Calculated properties

With r²SCAN+rVV10, we obtain for Cs2GaNbSe5 in C2 (elements: metals) an energy cost of the most favourable interchange of two atoms of different species of 1.65 eV. Calculations on CoAs in Pnma (elements: metals) with r2SCAN meta-GGA yield an energy cost of the most favourable interchange of two atoms of different species of 3.30 eV. With r2SCAN meta-GGA, we obtain for Mn3Al2Te6 in No. 163 (elements: metals) an energy cost of the most favourable interchange of two atoms of different species of 0.32 eV. With r2SCAN meta-GGA, we obtain for LuCo in No. 221 (elements: metals) an energy cost of the most favourable interchange of two atoms of different species of 3.57 eV. Calculations on La2AgPO2 in No. 156 with r2SCAN meta-GGA yield an energy cost of the most favourable interchange of two atoms of different species of 2.37 eV. With r2SCAN meta-GGA, we obtain for Ba2AgGaO4 in No. 123 (elements: metals) an energy cost of the most favourable interchange of two atoms of different species of 3.56 eV. With r²SCAN+U+rVV10, we obtain for PbFe7(SO4)8(OH)7·H2O in No. 1 (elements: metals) an energy cost of the most favourable interchange of two atoms of different species of 0.55 eV. Calculations on W2TeSe3 in Pm with r²SCAN+rVV10 (remark: another defect is cheaper) yield an energy cost of the most favourable interchange of two atoms of different species of 6.32 eV. Calculations on SrRhAs in No. 198 with r2SCAN meta-GGA yield an energy cost of the most favourable interchange of two atoms of different species of 2.74 eV. Calculations on diyttrium tritelluride in No. 166 (elements: metals) with r2SCAN meta-GGA (remark: another defect is cheaper) yield an energy cost of the most favourable interchange of two atoms of different species of 5.33 eV. Calculations on ZnRe2N4 in No. 194 (elements: metals) with r2SCAN meta-GGA yield an energy cost of the most favourable interchange of two atoms of different species of 7.68 eV. Calculations on MoCoSi in P-62m (elements: metals) with r2SCAN meta-GGA yield an energy cost of the most favourable interchange of two atoms of different species of 1.88 eV.